First-principles data

PBEsol on r2SCAN+rVV10 geometries run on TiO₂ (structure type: anatase), I41/amd film, (001) orientation, biaxial strain of 0%, a ≤ b along the ideal anatase axes (remark: not checked against measurements) finished: mean Ti Born charge Z* parallel to a = 6.56 e, ⟨Z*bb⟩ of Ti = 6.56 e, mean Z*cc(Ti) = 5.73 e, mean O Born charge Z* parallel to a = -3.28 e, ⟨Z*bb⟩ of O = -3.28 e, mean Z*cc(O) = -2.87 e
PBEsol on r2SCAN+rVV10 geometries run on Sc-doped rutile TiO₂ with 2 Sc replacing Ti and 1 O vacancy per 8 formula units, (001) film held at 0% biaxial epitaxial strain, most favorable configuration found, Imm2 (No. 44), ideal rutile coordinate system with a ≤ b (remark: not checked against measurements) finished: mean Ti Born charge Z* parallel to a = 5.36 e, ⟨Z*bb⟩ of Ti = 5.36 e, mean Z*cc(Ti) = 6.15 e, mean Sc Born charge Z* parallel to a = 4.18 e, ⟨Z*bb⟩ of Sc = 4.18 e, mean Z*cc(Sc) = 4.96 e
PBEsol on r2SCAN+rVV10 geometries run on (In, Mo) co-doped rutile TiO₂ with 2 In and 1 Mo on Ti sites in 8 formula units, zero-stress geometry, most favorable configuration found, SG Imm2, directions from the ideal rutile cell, a ≤ b (remark: not checked against measurements) finished: mean Ti Born charge Z* parallel to a = 5.37 e, ⟨Z*bb⟩ of Ti = 5.37 e, mean Z*cc(Ti) = 6.41 e, mean Mo Born charge Z* parallel to a = 5.79 e, ⟨Z*bb⟩ of Mo = 5.79 e, mean Z*cc(Mo) = 6.46 e
PBEsol on r2SCAN+rVV10 geometries run on TiO₂ (anatase, 8 f.u.) with In on 2 of the Ti sites and Cl on 2 of the O sites, lowest-energy configuration found, zero stress, space group Cm, ideal anatase axes with a ≤ b (remark: not checked against measurements; the anatase cell is probably only metastable) finished: mean Ti Born charge Z* parallel to a = 5.61 e, ⟨Z*bb⟩ of Ti = 4.40 e, mean Z*cc(Ti) = 5.13 e, mean In Born charge Z* parallel to a = 3.80 e, ⟨Z*bb⟩ of In = 3.74 e, mean Z*cc(In) = 3.57 e